With TASK, we obtain for a Ga vacancy near the interface of SiO2 on polar GaN (in GaN, 0.6 Å from interface 1 (GaN (0001), Ga face, against SiO2), 3 N + 1 O neighbours) (remark: one site in one model; includes a wider rearrangement of the stack; the carrier is trapped on other atoms nearby; not converged with the cell's size; the same calculation in HSE06 missed its lab check) an effective correlation energy U (charge +3) of 1.63 eV and an effective correlation energy U (charge +2) of -0.95 eV.

Calculations on interstitial H near the interface of HfSiO4 on Si(001) (0.2 Å into the amorphous HfSiO4 from interface 2, the lower (001) face of Si against HfSiO4, bonded to 1 O at charge +1, bonded to 1 Si at charge -1) with DFT-r2SCAN (remark: one site in one model; its depth differs with its charge; the same calculation in HSE06 missed its lab check) yield an effective correlation energy U (charge 0) of 0.24 eV.

Calculations on an interface-adjacent As vacancy in the Al2O3/In0.5Ga0.5As(001) heterostructure with a cation-terminated In0.5Ga0.5As surface (site 2.0 Å inside In0.5Ga0.5As from interface 1, where the upper (001) face of In0.5Ga0.5As, terminated by cations, meets Al2O3, with 2 Ga and 2 In nearest neighbours) with DFT-r2SCAN (remark: one site in one model; includes a wider rearrangement of the stack; the same calculation in HSE06 missed its lab check) yield an effective correlation energy U (charge +2) of -1.15 eV, an effective correlation energy U (charge +1) of 1.64 eV, an effective correlation energy U (charge 0) of -0.08 eV and an effective correlation energy U (charge -1) of 1.17 eV.

Calculations on interstitial C near the interface of SiO2 on the polar faces of 4H-SiC (model 3) (4.8 Å into the amorphous SiO2 from interface 1, the Si face, (0001), of 4H-SiC against SiO2, bonded to 1 O + 1 Si at charge +2, bonded to 1 O + 2 Si at charge -2) with TASK (remark: one site in one model; includes a wider rearrangement of the stack; the defect moves or rebonds away from this site; its depth differs with its charge; the same calculation in HSE06 missed its lab check) yield an effective correlation energy U (charge +1) of -1.18 eV and an effective correlation energy U (charge 0) of 4.70 eV.

With DFT-HSE06, we obtain for an O vacancy near the o-HfO2(100)/a-SiO2 interface (5.7 Å from interface 1 in a-SiO2, coordinated by 2 Si) (remark: one site in one model; includes a wider rearrangement of the stack; not converged with the cell's size; this method missed its lab check) an effective correlation energy U (charge 0) of 3.76 eV and an effective correlation energy U (charge -1) of -0.65 eV.

Calculations on S substituting for O near the interface of amorphous HfO2 on single-layer MoS2 (1.4 Å from interface 2 in a-HfO2, coordinated by 3 Hf) with r²SCAN+rVV10 (remark: one site in one model; a nearby site is lower; a lower state of another sort isn't counted; includes a wider rearrangement of the stack; its depth differs with its charge; the same calculation in HSE06 missed its lab check) yield an effective correlation energy U (charge +3) of -0.83 eV.

Calculations on interstitial O near the HfO2/Si(001) interface (0.6 Å into the Si from interface 2, the lower (001) face of Si against HfO2, bonded to 2 Si at charge 0, bonded to 1 Hf + 1 Si at charge -2) with DFT-r2SCAN (remark: one site in one model; includes a wider rearrangement of the stack; its rebonding leaves an atom further out short of a bond; the defect moves or rebonds away from this site; its depth differs with its charge; the same calculation in HSE06 missed its lab check) yield an effective correlation energy U (charge -1) of -0.48 eV.

Calculations on Ga vacancy near the pseudomorphic In0.5Ga0.5As/InP(001) interface (d = 8.1 Å from interface 1 into In0.5Ga0.5As, NN: 4 As) with TASK (remark: one site in one model; the defect moves or rebonds away from this site; not converged with the cell's size; the same calculation in HSE06 missed its lab check) yield an effective correlation energy U (charge +2) of -0.60 eV and an effective correlation energy U (charge +1) of 1.50 eV.